[derived from AMSET without the carriers' screening of phonons (r2SCAN's bands fitted to HSE06's, with spin-orbit coupling), and from the phonons' Boltzmann equation (r2SCAN+rVV10)] pyrite-type MgSe2 (space group Pa-3): figure of merit zT at 600 K and optimal electron doping, with κl scaled from its 300 K value = 0.271
[derived from AMSET without the carriers' screening of phonons (r2SCAN's bands fitted to HSE06's, with spin-orbit coupling), and from the phonons' Boltzmann equation (r2SCAN+rVV10)] AsSe₂ (space group C2): figure of merit zT at 600 K and optimal electron doping, with κl scaled from its 300 K value = 1.101